First-principles data

Si₂Ge≡Si• defect at the SiO2/Si0.5Ge0.5(001) interface, Si0.5Ge0.5 pseudomorphic to Si, 0.8 Å into the Si0.5Ge0.5 from interface 2, total charge 0, reaction: Si-H + H2O → Si-OH + H2 | hybrid DFT (HSE06) (remark: one path at one site in one model; not checked against measurements) | energy of the initial state with respect to a lone neutral passivated site and a free H2O molecule: 0.48 eV | saddle-point energy measured from the neutral passivated site and a gas-phase H2O molecule at infinite separation: 1.73 eV | final-state energy relative to the isolated neutral passivated site and gas-phase H2O: 0.35 eV